Computed values

| crystal | symmetry | system | functional | remark | result |
|---|---|---|---|---|---|
| intermetallic BaSrPt | I4mm | - | PET-MAD-S 1.6 (machine-learned potential) | - | compression modulus 26 GPa |
| Zr6Ti4AgPd | I4/mmm | - | PET-MAD-S 1.6 (machine-learned potential) | - | compression modulus 90 GPa |
| KTlH2F4 | I422 | - | PET-MAD-S 1.6 (machine-learned potential) | - | formation energy -2.13 eV/atom |
| calcium nickel aluminum silicide (CaNiAlSi2) | I-4m2 | - | PBEsol | - | compression modulus 102 GPa |
| Y2SiTe | I41/amd | cell parameters taken from Y2SiSe | r2SCAN | - | density of states within about 0.2 eV of the Fermi energy 0.157 states/eV per atom |
| ordered Cd0.25Hg0.5Zn0.25Te | P-4m2 | - | PET-OMat-S (machine-learned potential) | - | V/N 34.8 Å³/atom |
| barium yttrium gold telluride (BaYAuTe3) | Cmcm | - | HSE06 | - | crystal density 6.965 g/cc; average distance from each atom to its closest neighbor 2.948 Å; lattice parameter along the a axis 4.471 Å; b-axis length 15.06 Å; c 11.42 Å; mean distance d_avg of the 6 nearest atoms from the Y site 3.107 Å |
| intermetallic Ti2WNi | Fm-3m | +1.5% uniaxial deformation along [001] | EAM (force field) | - | frequency of the lowest Γ-point optical mode (negative values denote imaginary frequencies) 173.4 1/cm |
| LaY2C3O9F3 | Amm2 | - | r2SCAN | doubtful | orientationally averaged effective hole mass (harmonic average) 2.433 m_0 |
| strontium iron cobalt silicide (SrFeCoSi2) | I-4m2 | +2.25% isotropic strain within the (001) plane | PET-OMat-S (machine-learned potential) | without LO-TO splitting | top zone-centre optical mode 381 1/cm |
| TiAg | P-6m2 | 3 + 3 superlattice | PBEsol | - | crystal density 7.760 g/cc; average distance from each atom to its closest neighbor 2.837 Å; lattice parameter along the a axis 2.878 Å; c 13.94 Å; average distance from Ti to its 12 nearest neighbors 2.851 Å; average distance from Ag to its 12 nearest neighbors 2.883 Å |
| intermetallic CrGa | Cmcm | - | PBEsol | - | frequency of the lowest Γ-point optical mode (negative values denote imaginary frequencies) 55.53 1/cm |
| cobalt mononitride (CoN) | F-43m | -4.5% uniaxial deformation along [110] | optB88-vdW | without LO-TO splitting | top zone-centre optical mode 631 1/cm |
| SnSe2O6 | P21/c | +2.4% isotropic strain within the (100) plane | PBEsol | without LO-TO splitting | top zone-centre optical mode 844 1/cm |
| ordered InSbTe0.5Se2.5 | Pm | - | rVV10 | - | average distance from Te to its 3 nearest neighbors 2.896 Å; average distance from Se to its 3 nearest neighbors 2.886 Å |
| InGaBAlP4 | Pm | -1.2% uniaxial strain along [001] | HSE06 | - | calculated smallest direct gap 1.257 eV; energy difference ΔE with respect to the unstrained lattice 1.398 meV per atom; longitudinal stress in uniaxial tension (+) or compression (−) -1.927 GPa |
| intermetallic TaOsFeZn | Imm2 | - | HSE06 | - | net magnetization 0.75 μB/atom |
| lanthanum nickel boride (LaNiB2) | Amm2 | - | PET-OMat-S (machine-learned potential) | - | Hill-averaged shear modulus G_H 41.23 GPa; Hill Young's modulus E_H 110.4 GPa; Γ-point frequency of the computational cell's topmost phonon branch 968.5 1/cm; ν_VRH 0.339; longitudinal wave speed c_L in a polycrystal 5.346 km s⁻¹; S-wave velocity of the polycrystalline material 2.638 km s⁻¹ |
| V6SiAs | Pm-3 | - | PBEsol | - | ν_VRH 0.300; longitudinal wave speed c_L in a polycrystal 7.114 km s⁻¹; S-wave velocity of the polycrystalline material 3.803 km s⁻¹; Debye temperature derived from elastic moduli 542.5 K |
| spinel cadmium gallate | Fd-3m | - | r2SCAN | - | frequency of the lowest Γ-point optical mode (negative values denote imaginary frequencies) 132.9 1/cm; Tr(κ_L)/3 at 300 K 11.44 W/(m·K); lattice thermal conductivity (κ_xx + κ_yy + κ_zz)/3 at 300 K with one isotope per element 11.55 W/(m·K) |
| potassium sodium cadmium telluride (KNaCdTe2) | I-4m2 | - | evGW0@r²SCAN | - | calculated band gap E_g 2.07 eV |
| potassium copper iridium hydride (K2CuIrH6) | P-3m1 | (0001) biaxial strain, ε_∥ = +1%, ε_⊥ = 0 | DD-r²SCANH | - | calculated smallest direct gap 4.526 eV |
| Sb4O4SeS | Pm | - | SCAN+rVV10 | - | average electron effective mass 0.74 m_0 |
| InAl2P2As | I-4m2 | -2.4% uniaxial deformation along [110] | GFN1-xTB (tight binding) | - | energy difference ΔE with respect to the unstrained lattice 2.251 meV per atom; longitudinal stress in uniaxial tension (+) or compression (−) -1.280 GPa |